## B at the coincidence-lattice interface between Cu(111) and Si-terminated 3C-SiC(111), one solute atom per 0.72 nm², matched at 13:9 surface cells, rotated by 13.9°, SiC strained by -1.4% and -1.4%
DFT-r2SCAN results
remark: not checked against measurements; an idealized interface, with no sites tried inside the SiC; the conductor would break within itself first
fracture-surface segregation energy of an interstitial solute relative to bulk Cu, solute on the Cu side (negative if bound): -0.34 eV